DFT results

According to r2SCAN, Al3LaSrO7 [No. 35] has a formation energy per atom of -3.5 eV/atom.
According to r2SCAN0, PbBi11F36 [C2] (remark: the magnetic order is undecided) has a maximum local magnetic moment of 0.21 μB and a μ_0M_s of 0.02 T.
According to r2SCAN, interstitial C in Fe5AlSi4 [P4/mmm] has a binding energy E_b of one inserted C atom of -2.47 eV, an effective volume of one added carbon atom of 8.7 Å³ and a change in total magnetization of the cell upon insertion of one C atom of 0.00 μB.
At the r2SCAN+U level, FeCo2O4 [No. 74] shows a bulk modulus K of 186 GPa.
At the r2SCAN+rVV10 level, Mg3TiIn8Sn4As16 [I-4m2] shows an average volume per atom of 28 Å3/atom.
According to r2SCAN, Zr3TlC [Pm-3m] has a formation energy per atom of -0.5 eV/atom.
According to r2SCAN, the (110) surface of LiNiVO4 [P4322] has a surface energy σ of 1.0 J/m².
At the r2SCAN+rVV10 level, Cs2GeO2Se [No. 14] shows a net magnetic moment μ of 0.0 μB/atom.
At the r2SCAN level, TiZr2Si2 [No. 127] shows a net magnetic moment μ of 0.0 μB/atom.
According to r2SCAN+U, a neutral Ni vacancy in Ca2NiWO6 [P21/c] (Ni-rich) has a defect formation enthalpy ΔH_f of 4.6 eV.
According to r2SCAN (on a learned potential's structures, which DFT didn't relax again where its forces were small, with any size correction from that potential's own relaxations), MgB2O4 [No. 15] (remark: here with no correction for the supercell's size) has an interstitial Cu migration barrier along the lowest-energy path of 0.731 eV.
According to r2SCAN, the Ir3Mg2Si(0001) surface [No. 166] has a surface energy σ of 1.8 J/m².
According to r2SCAN, KOCN [Ima2] has a formation energy per atom of -1.1 eV/atom.
At the r2SCAN level, the Pt8Sb(301) surface [No. 139] shows an adsorption energy of the undissociated H2O molecule with the r²SCAN meta-GGA of -0.39 eV.
According to RPBE, the AlPdCa(100) surface [No. 57] (slab: large) has an adsorption energy of CO calculated with the RPBE functional of -0.91 eV.
At the r2SCAN level, theta-Al2Cu shows an RMS Fermi velocity v_F,rms of 11.34 10⁵ m/s, a Drude plasma frequency for E ∥ a of 8.38 eV, an ω_p (E ∥ b) of 8.38 eV and an intraband plasma frequency for c-axis polarisation of 8.98 eV.
According to r2SCAN, the (10-11) surface of Nb4SiC2 [P63/mmc] has a surface energy σ of 2.3 J/m².
According to r2SCAN, Au12Cu6Li [No. 148] has a modulus of rigidity of 30 GPa and a Young's modulus of 85 GPa.
According to r2SCAN+rVV10, SnCdCu2TeSe3 [No. 8] has a D_calc of 5.88 g/cm3, an energy relative to competing phases of 21 meV atom⁻¹, an E_coh per atom of 3.34 eV/atom and a N(E_F) of 0.00 per eV per atom.
At the r2SCAN+rVV10 level, VFeTe3 [No. 11] shows an E_exf per unit area of 21.0 meV/Å^2.
At the PBEsol level, Zn2SeS [P-4m2] shows a D_calc of 4.84 g/cm3 and an energy relative to competing phases of 10 meV atom⁻¹.
At the r2SCAN+rVV10 level, V3Si2O8 [No. 64] shows a modulus of rigidity of 100 GPa and a Young's modulus of 256 GPa.
According to r2SCAN+DMFT at 600 K with a fixed double counting, paramagnetic, A15 AuV3 (double counting: fixed, kelvin: 600) has a charge gap of the paramagnetic DMFT solution of 0.0 eV, a DMFT mass enhancement of 1.42 and a DMFT electronic specific heat coefficient per formula unit of 27.9 mJ/(mol K²). Measurements on AuV3 (A15, Pm-3n) find a band gap of 0 eV (a metal, no gap).
According to r2SCAN, the GaOF(100) surface [No. 62] has a surface energy σ of 0.5 J/m².